We ran HSE06 on a neutral As vacancy in a sheet of AsSe2 (30-atom cell) (remark: doubtful: the k-mesh, or the interpolation on it, may be too coarse) and found that its VBM depth below vacuum is 5.44 eV.
When the Na2AuCoO4(010) surface (Amm2) (3.6 Å film) is calculated with r2SCAN (remark: not the ground state), the VBM depth below vacuum is 4.35 eV.
When the Mg2GeSiN4(010) surface (Pmn21) (11.4 Å film) is calculated with PBEsol+D3(BJ), the VBM depth below vacuum is 4.15 eV.
We ran HISS+SOC on a 2D slab of In8Te3Se3S2 (remark: doubtful) and found that its VBM depth below vacuum is 6.37 eV.